{"compound": "Ruddlesden-Popper Al2Sm2SrO7", "system": "T = 300 K", "method": "DFT-r2SCAN", "lattice thermal conductivity within one 100 nm grain (a) [W/(m K)]": 5.8, "lattice thermal conductivity within one 100 nm grain (b) [W/(m K)]": 5.8, "lattice thermal conductivity within one 100 nm grain (c) [W/(m K)]": 3.9}
{"compound": "morinite (NaCa2Al2(PO4)2(OH)F4·2H2O)", "system": "T = 300 K", "method": "DFT-r2SCAN", "lattice thermal conductivity within one 100 nm grain (a) [W/(m K)]": 2.5, "lattice thermal conductivity within one 100 nm grain (b) [W/(m K)]": 2.2, "lattice thermal conductivity within one 100 nm grain (c) [W/(m K)]": 2.0}
{"compound": "SnCa2Te3", "space_group": "Immm, orthorhombic", "system": "T = 300 K", "method": "r²SCAN+rVV10", "lattice thermal conductivity within one 100 nm grain (a) [W/(m K)]": 1.8, "lattice thermal conductivity within one 100 nm grain (b) [W/(m K)]": 3.2, "lattice thermal conductivity within one 100 nm grain (c) [W/(m K)]": 1.5}
{"compound": "U3MnK2O11", "space_group": "R-3c, rhombohedral", "system": "T = 600 K", "method": "r²SCAN+U", "lattice thermal conductivity within one 100 nm grain (a) [W/(m K)]": 1.3, "lattice thermal conductivity within one 100 nm grain (b) [W/(m K)]": 1.3, "lattice thermal conductivity within one 100 nm grain (c) [W/(m K)]": 1.3}
{"compound": "RhPtCuS4", "space_group": "Imma, orthorhombic", "system": "T = 300 K", "method": "DFT-r2SCAN", "lattice thermal conductivity within one 100 nm grain (a) [W/(m K)]": 7.4, "lattice thermal conductivity within one 100 nm grain (b) [W/(m K)]": 8.9, "lattice thermal conductivity within one 100 nm grain (c) [W/(m K)]": 6.7}
{"compound": "gittinsite (ZrCaSi2O7)", "system": "T = 300 K", "method": "DFT-r2SCAN", "lattice thermal conductivity within one 100 nm grain (a) [W/(m K)]": 2.8, "lattice thermal conductivity within one 100 nm grain (b) [W/(m K)]": 2.1, "lattice thermal conductivity within one 100 nm grain (c) [W/(m K)]": 3.2}
{"compound": "CuSb3P6O24", "space_group": "R3, rhombohedral", "system": "T = 300 K", "method": "DFT-r2SCAN", "lattice thermal conductivity within one 100 nm grain (a) [W/(m K)]": 1.6, "lattice thermal conductivity within one 100 nm grain (b) [W/(m K)]": 1.6, "lattice thermal conductivity within one 100 nm grain (c) [W/(m K)]": 1.6}
{"compound": "CdGeN2", "space_group": "I-42d, tetragonal", "system": "T = 300 K", "method": "DFT-r2SCAN", "lattice thermal conductivity within one 100 nm grain (a) [W/(m K)]": 8.9, "lattice thermal conductivity within one 100 nm grain (b) [W/(m K)]": 8.9, "lattice thermal conductivity within one 100 nm grain (c) [W/(m K)]": 7.7}
{"compound": "alpha-MnO2", "system": "T = 600 K", "method": "r²SCAN+U", "lattice thermal conductivity within one 100 nm grain (a) [W/(m K)]": 7.5, "lattice thermal conductivity within one 100 nm grain (b) [W/(m K)]": 7.5, "lattice thermal conductivity within one 100 nm grain (c) [W/(m K)]": 30}
{"compound": "perovskite ZnNaF3", "system": "T = 300 K", "method": "DFT-r2SCAN", "lattice thermal conductivity within one 100 nm grain (a) [W/(m K)]": 2.0, "lattice thermal conductivity within one 100 nm grain (b) [W/(m K)]": 2.2, "lattice thermal conductivity within one 100 nm grain (c) [W/(m K)]": 2.1}
{"compound": "IrSc3O6", "space_group": "R-3, rhombohedral", "system": "T = 600 K", "method": "DFT-r2SCAN", "lattice thermal conductivity within one 100 nm grain (a) [W/(m K)]": 4.3, "lattice thermal conductivity within one 100 nm grain (b) [W/(m K)]": 4.3, "lattice thermal conductivity within one 100 nm grain (c) [W/(m K)]": 3.9}
{"compound": "Al2SeO6", "space_group": "Pnnm", "system": "at 300 K", "method": "DFT-r2SCAN", "lattice thermal conductivity within one 100 nm grain (a) [W/(m K)]": 10, "lattice thermal conductivity within one 100 nm grain (b) [W/(m K)]": 18, "lattice thermal conductivity within one 100 nm grain (c) [W/(m K)]": 16}
{"compound": "Bi2Ca6AsP", "space_group": "P2_1/c, monoclinic", "system": "T = 300 K", "method": "r²SCAN+rVV10", "lattice thermal conductivity within one 100 nm grain (a) [W/(m K)]": 0.70, "lattice thermal conductivity within one 100 nm grain (b) [W/(m K)]": 0.74, "lattice thermal conductivity within one 100 nm grain (c) [W/(m K)]": 0.78}
{"compound": "NiBiO3", "space_group": "P-1, triclinic", "system": "T = 600 K", "method": "r²SCAN+U", "lattice thermal conductivity within one 100 nm grain (a) [W/(m K)]": 1.6, "lattice thermal conductivity within one 100 nm grain (b) [W/(m K)]": 1.5, "lattice thermal conductivity within one 100 nm grain (c) [W/(m K)]": 1.4}
{"compound": "Ca2Ge3O8", "space_group": "C2/m, monoclinic", "system": "T = 600 K", "method": "DFT-r2SCAN", "lattice thermal conductivity within one 100 nm grain (a) [W/(m K)]": 2.6, "lattice thermal conductivity within one 100 nm grain (b) [W/(m K)]": 3.0, "lattice thermal conductivity within one 100 nm grain (c) [W/(m K)]": 3.9}
{"compound": "AlScSr2S5", "space_group": "Cmc2_1, orthorhombic", "system": "T = 600 K", "method": "DFT-r2SCAN", "lattice thermal conductivity within one 100 nm grain (a) [W/(m K)]": 2.0, "lattice thermal conductivity within one 100 nm grain (b) [W/(m K)]": 0.65, "lattice thermal conductivity within one 100 nm grain (c) [W/(m K)]": 0.73}